Calculated properties

According to r2SCAN+rVV10, a free-standing (111) film of 10 cation layers cut from polar orthorhombic (Pca21) Hf0.5Zr0.5O2 (polar axis c, Hf and Zr in alternate planes, with 1 × (F⁻ added on the positive face and O replaced by F on the negative face) per 45 Å² cell) (remark: not checked against measurements; the k-mesh can miss a band edge) has a bulk-referenced electron affinity (positive polarization face) of 3.27 eV and an electron affinity from the bulk CBM at the negative polar surface of 2.43 eV.